Calculated properties

Crystal & Space group & Case & Functional & Remark & Principal ¹⁷O hyperfine value (smallest in size) [MHz] & Principal ¹⁷O hyperfine value (middle in size) [MHz] & Principal ¹⁷O hyperfine value (largest in size) [MHz] & Core-polarization part of the isotropic ¹⁷O hyperfine coupling [MHz] \\
\hline
α-Al$_{2}$O$_{3}$ & - & complex formed by substitutional Ca on the Al site and substitutional Ca on the Al site, charge -1, spin 1/2, about C1 symmetry, nucleus: O with 3 Al at 1.85 to 1.96 Å and 1 Ca at 2.40 Å, 2.2 Å from the atom with the most spin & HSE06 & - & 9.48 & 9.94 & -201 & 58.9 \\
o-HfO$_{2}$ & Pca2$_{1}$ & complex formed by substitutional N on the O site and a H interstitial, charge +1, spin 1/2, on the O site with 3 Hf at a mean 2.10 Å, about C1 symmetry, nucleus: O with 3 Hf at 2.08 to 2.18 Å, 1 H at 2.31 Å and 1 N at 2.37 Å, 2.37 Å from the atom with the most spin & HSE06 & this charge is never the stable one; the electron may be partly the host's own & -10.2 & -11.0 & -119 & 30.8 \\